Simulation summary

We ran TASK on As_Ga near the interface of pseudomorphic In0.5Ga0.5As on InP(001) (2.3 Å inside the In0.5Ga0.5As layer from interface no. 1, 4-fold As coordination) (remark: one site in one model; shallow levels aren't counted) and found that its most stable defect charge state with the Fermi energy at the valence-band maximum of In0.5Ga0.5As is 2 e and its stable charge q at the In0.5Ga0.5As conduction-band edge Fermi level position is 0.00 e.